| Compound | Space group | System | Functional | Remark | Result | lab value |
|---|---|---|---|---|---|---|
| InGa2PAs2 | P3m1 | - | HSEsol | - | calculated widest gap near the Fermi level 0.537 eV; calculated gap between filled and empty levels 0.537 eV | - |
| HfVH4 | R-3m | neutral H vacancy (10-fold site), 24-atom cell, from the pure elements | PBE | - | formation energy 0.6 eV | - |
| BiSbSe3 | R3m | 2D sheet, 1 monolayer | LDA | - | calculated band gap 0.6 eV | - |
| LaCuOS | P-6m2 | (11-20) surface, 8.0 Å film | PBE | - | mean distance to the nearest neighbour 2.196 Å; distance between the film's outermost nuclei 6.814 Å; shortest distance between two atoms 2.128 Å | - |
| zinc-blende cadmium monosulfide | - | (110) face, d_slab = 14.6 Å | PBE0@PBE | - | calculated band gap 3.0 eV | bulk CdS (sphalerite, F-43m): band gap 2.42 eV (298 K) |
| MnSbSe2I | C2/m | tin substitutional on antimony (Sn_Sb), dopant: Sn, 16.7% | r2SCAN | - | lattice constant a 13.53 Å; lattice constant b 4.035 Å; lattice constant c 10.22 Å; mean distance from the doped site to its 5 nearest neighbours 2.990 Å; change in volume per atom -0.219 % | - |
| HfTaSe3Te | Pm | yttrium substitutional on hafnium (Y_Hf) (next to 6 Se), dopant: Y, 25% | r2SCAN+D3(BJ) | doubtful | density of states within about 0.4 eV of the Fermi level 0.348 states/eV per atom | - |
| Ni | Fm-3m | (001) surface, 3.5 Å film | PBEsol | - | mean distance to the nearest neighbour 2.367 Å; distance between the film's outermost nuclei 1.615 Å; shortest distance between two atoms 2.367 Å | - |
| iron palladium | R-3m | - | PBE | - | density of states within about 0.4 eV of the Fermi level 0.920 states/eV per atom; spin polarisation near the Fermi level -65.00 %; largest spin moment on one atom 2.867 μB | FePd (CuAuI type, P4/mmm): ordered moment 2.85 μB (for Fe) |
| zirconium | - | slab model of the (0001) surface, approximately 13 Å thick, with Sc on the outermost Zr sites | PBEsol | - | work function 3.9 eV | - |
| Al2Ga4P2As3Sb | Cm | - | GW (G0W0@PBE) | - | calculated band gap 1.2 eV | - |
| alpha-quartz silicon(IV) oxide | - | (0001) face, d_slab = 7.3 Å | LDA | doubtful: it includes the strain energy of another functional's geometry | surface energy 2.5 J/m² | SiO2 (quartz, P3121): mean surface energy 0.78 J/m² (powder) |